ωB97M-V//r²SCAN+rVV10 predicts that the reaction O-H* + Hf(NMe2)4 → O-Hf(NMe2)3* + HNMe2 (first ligand exchange) on β-Si3N4(0001) with 6.0 OH and 6.0 NH per nm² (1.50 nm² cell) (remark: not checked against measurements) has a precursor-state adsorption energy before reaction (negative = bound) of -0.95 eV, an energy of reaction between isolated reactants and isolated products of -1.64 eV, a product-complex energy relative to the separated reactants (products adsorbed, not yet desorbed) of -2.10 eV and a desorption energy E_des (gaseous product) of 0.46 eV.